Computed values

an O dangling bond (backed by one Si) near the interface of SiO2 on 3C-SiC(001) (3.6 Å into the amorphous SiO2 from interface 1, Fermi level at the VBM of 3C-SiC, against H2 molecules) was studied in r²SCAN (remark: one site in one model; not checked against measurements), where its E$_{f}$ from the H-passivated site, q = 0 equals 3.20 eV. a threefold-coordinated In atom (two P neighbors, one O neighbor, one dangling bond) near the HfO$_{2}$/In-terminated InP(001) interface (1.0 Å into the InP from interface 2, the lower cation-terminated (001) face of InP against HfO2, Fermi level at the VBM of InP, against H2 molecules) was studied in HSE (remark: one site in one model; the carrier is trapped on other atoms nearby; not checked against measurements), where its E$_{f}$ from the H-passivated site, q = -1 equals 1.85 eV. a near-interface Ge dangling bond backed by three O, GeO$_{2}$ on Ge(111) (5.9 Å from interface 2 on the amorphous GeO$_{2}$ side, E$_{F}$ at the valence-band top of Ge, relative to molecular H$_{2}$) was studied in HISS (remark: one site in one model; not checked against measurements), where its E$_{f}$ from the H-passivated site, q = 0 equals 1.49 eV and its E$_{f}$ from the H-passivated site, q = -1 equals 2.29 eV.